| Crystal | Case | Method | Result |
|---|---|---|---|
| gaseous MgCl(NEtMe)⁺ | doublet, cation of: chloro(ethylmethylamido)magnesium | ωB97X-D3(BJ) | Hirshfeld charge on the Mg atom 0.75 e; Hirshfeld charge on the Cl atom -0.30 e; Hirshfeld charge on the ethylmethylamido ligand 0.55 e; Hirshfeld spin population on the Mg atom 0.03; Hirshfeld spin population on the Cl atom 0.00; Hirshfeld spin population on the ethylmethylamido ligand 0.96 |
| gaseous MgCpCl⁺ | doublet, cation of: chloro(cyclopentadienyl)magnesium | ωB97X-D3(BJ) | Hirshfeld charge on the Mg atom 0.71 e; Hirshfeld charge on the cyclopentadienyl ligand 0.59 e; Hirshfeld charge on the Cl atom -0.29 e; Hirshfeld spin population on the Mg atom 0.06; Hirshfeld spin population on the cyclopentadienyl ligand 0.93; Hirshfeld spin population on the Cl atom 0.01 |